Simulation summary

DFT (PBEsol) run on (100) Na2TlNbO4 surface [I-42m], 14.7 Å film finished: E_surf = 0.50 J m-2